Calculated properties

When the etch step *Al + *OH + HF(g) + NH3(g) → *Al-F + H2O(g) + NH3(g) (HF turning OH into H2O, with NH3 as the proton's relay) on hydroxylated (1-102) surface of α-Al2O3, with terminal and bridging OH at 4.1 and 4.1 nm⁻² respectively (1.22 nm² slab model) is calculated with r2SCAN+rVV10 (remark: not checked against measurements; a barrierless path may exist; a higher saddle may lie on the way; the saddle covers only a later part of the step; the saddle covers only part of the step), the reverse activation energy relative to the adsorbed products is 0.42 eV. We ran rev-vdW-DF2//r2SCAN+rVV10 on the etch step (*Si)GeF3 + HF(g) + H2O(g) → *SiH + GeF4(g) + H2O(g) (HF breaking the last Ge-Si back bond, with H2O as the proton's relay; once the site has reacted with 2 HF) on Si0.5Ge0.5(100)-(2×1):H (one H per dimer atom) (initial d(Ge-F) = 1.73, 1.75, 1.75 Å and d(Ge-Si) = 2.39 Å at the reacting Ge, 2.39 Å bond broken, cell area 1.22 nm²) (remark: r2SCAN+rVV10 missed its lab check on barriers; a lower path may exist; may include the relief of strain in an etched pit; one random arrangement of the alloy) and found that its reverse activation energy relative to the adsorbed products is 1.78 eV. When the reaction O2 → O* + O* (dissociative adsorption) on bare Ir(111) surface (lateral cell area of 1.02 nm²) is calculated with rev-vdW-DF2//r2SCAN+rVV10 (remark: r2SCAN+rVV10 missed its lab check on barriers; its electronic state is in doubt), the energy barrier of the reverse step is 1.20 eV. When the reaction O-MoCl4* + H2O2 → O-MoCl3(OOH)* + HCl (co-reactant's ligand exchange; following O-H* + MoCl5 → O-MoCl4* + HCl; the grafted Mo is bonded to one O of the surface) on α-cristobalite SiO2(101) with 4.9 single silanols per nm² (1.63 nm² cell) is calculated with HSE06-D3(BJ)//r2SCAN+rVV10 with a CCSD(T) cluster correction (remark: r2SCAN+rVV10 missed its lab check on barriers; a lower path may exist; other bonds change too; the saddle may be that of another motion), the reverse activation energy from the adsorbed products is 0.16 eV and the ΔE‡_overall, largest rise from any state to a subsequent one, desorption step included is 1.13 eV. We ran RPBE on a Ge DB backed by three Ge atoms near the Ge(001)/HfO2 interface (0.7 Å into the Ge from interface 2, the lower (001) face of Ge against HfO2, total charge 0, reaction: Ge-H + HF → Ge-F + H2) (remark: one path at one site in one model; an end point may not be fully relaxed; more than one step, with one saddle converged; HSE06 and r2SCAN have different tops; not checked against measurements) and found that its E_TS − E_FS is 1.26 eV. We ran HISS on Si dangling bond back-bonded to two Si and one O near the HfO2/Si(001) interface (0.4 Å into the Si from interface 1, the upper (001) face of Si against HfO2, total charge 0, reaction: Si• + NH3 → Si-NH2 + H) (remark: one path at one site in one model; the bonds that change differ from those named; the released atom ends up bonded, not free; the products have a lower arrangement; not checked against measurements) and found that its E_TS − E_FS is 0.53 eV. When the reaction H* + H* → H2(g) (recombinative desorption) with one atom from each of two neighbouring top atoms that aren't dimerised (GeH-H and GeH-H) on hydrogen-terminated Ge(001)-2×1 surface, in-plane strain −1.5% (positive = tensile) (lateral cell area of 2.48 nm²) is calculated with RPBE//r2SCAN+rVV10 (remark: r2SCAN+rVV10 missed its lab check on barriers; a lower path may exist), the E_a,rev (largest minimum-to-saddle rise) is 2.20 eV. We ran ωB97M-V//r2SCAN+rVV10 on the etch step SF4(g) → F (on 2 Sr) + F (on 3 Sr and 1 Ti) + SF2 (on 2 O and 2 Sr), with the surface's Ti-O, Sr-O and Sr-O parted (SF4 breaking its S-F bond) on adsorbate-free, SrO-terminated (001) slab of tetragonal SrTiO3 (A = 1.21 nm² per surface cell) (remark: not checked against measurements; the path starts from an adduct; the saddle covers only a later part of the step; the saddle covers only part of the step) and found that its E_b,rev is 2.11 eV. We ran RPBE//r2SCAN+rVV10 on the etch step *AlBr + HBr(g) → *AlBr-Br + H (on 1 N), where Br is shared with Al (HBr splitting its H-Br bond; once the site has reacted with 1 HBr) on bare AlN(10-10) (0.93 nm² cell) (remark: not checked against measurements; a barrierless path may exist; the molecule first splits at other atoms; the product isn't quite the equation's) and found that its backward barrier from a reaction intermediate is 2.39 eV. We ran RPBE//r2SCAN+rVV10 on the ligand transfer Cl* + Al(CH3)3 → CH3* + AlCl(CH3)2, which hands CH3 to a top Hf atom (originally bonded to 4 O and 3 Cl) on chlorinated monoclinic HfO2(-111), with 9.2 Cl per nm² (1.31 nm² cell) (remark: r2SCAN+rVV10 missed its lab check on barriers; a far lower form of the product probably exists; a lower path may exist; includes the strain of a crowded layer) and found that its reverse activation energy from the adsorbed products is 1.09 eV. When a Ge dangling bond (backed by three O) near the interface of GeO2 on Ge(001) (3.7 Å into the amorphous GeO2 from interface 2, total charge 0, reaction: Ge-H + NH3 → Ge-NH2 + H2) is calculated with HISS (remark: one path at one site in one model; the bonds that change differ from those named; the products have a lower arrangement; not checked against measurements), the E_TS − E_FS is 1.11 eV and the reaction energy ΔE_r (E_FS − E_IS) is 0.23 eV. We ran r2SCAN meta-GGA on a dangling bond on a Ga atom back-bonded to two As and one O, near the interface between Al2O3 and In0.5Ga0.5As(001) terminated by cations (0.5 Å into the In0.5Ga0.5As from interface 1, the upper cation-terminated (001) face of In0.5Ga0.5As against Al2O3, total charge 0, reaction: among the atoms of Ga• + HCl, a step that breaks As-In, In-O, O-Al and Cl-H and forms In-O, In-Cl, Ga-H and Al-O) (remark: one path at one site in one model; a more direct path may be much lower; an end point may not be fully relaxed; not checked against measurements) and found that its E_TS − E_FS is 0.55 eV.